Simulation summary

Q: What does optPBE-vdW give for tetragonal lithium indium diselenide (I41/amd)?
A: The calculated maximum bandgap in the neighbourhood of the Fermi energy is 0.446 eV and the calculated E_LUMO − E_HOMO is 0.446 eV.
Experimentally, LiInSe2 (orthorhombic, Pna21) has a band gap of 2.86 eV (direct).

Task: estimate the HSE06+D3(BJ) result for Ga substituting for Sc in ScSCl (Pmmn) (1 in 8) (remark: doubtful: it includes the strain energy of another functional's geometry).
Answer: substitutional energy 4.45 eV

Q: What does SevenNet-0 (machine-learned potential) give for tetragonal SrCa2Al (P4/mmm)?
A: The shear modulus (VRH average) is 4.23 GPa, the Young's modulus E in the Hill approximation is 11.66 GPa, the C11 is 26.38 GPa, the C12 is 11.68 GPa, the C13 is 17.24 GPa and the C33 is 16.08 GPa.

Task: estimate the r2SCAN+SOC result for Nb_Ta in trigonal TaVN (P3m1) (1/9 substitution).
Answer: density of states N(E) averaged over approximately EF ± 0.4 eV 0.524 states/eV per atom